{"compound": "hydroxylated anatase TiO2(001) at a terminal OH coverage of 4.7 nm⁻²", "system": "N atom (in C11H24N3Zr; bonded to H, 2 C and Zr) of reacted ZrCp(NMe2)3 (turned into C11H24N3Zr (with H from the slab, on O)), coverage 0.78 per nm²", "method": "r²SCAN ΔSCF on r²SCAN+rVV10 geometries", "remark": "its lab check passed, but had no case like this; the real surface's full reconstruction is left out; other products may be lower", "N 1s binding energy (referenced to the vacuum level of the adsorbate-free surface, calibrated to one measured line) [eV]": 405.09}
{"compound": "clean Mo(110) surface", "system": "N atom (in C4H12N2Ti; bonded to 2 C and Ti, and to Mo of the surface) of the adsorbed product of the step Ti(NMe2)3* → Ti(NMe2)2* + NMe2* (earlier: Ti(NMe2)4 dissociates at its bond to NMe2), coverage 0.89 per nm²", "method": "r²SCAN ΔSCF on r²SCAN+rVV10 geometries", "remark": "its lab check passed, but had no case like this; the product may have lower forms", "EB(N 1s) (EF = 0, calibrated to one experimental line) [eV]": 398.53}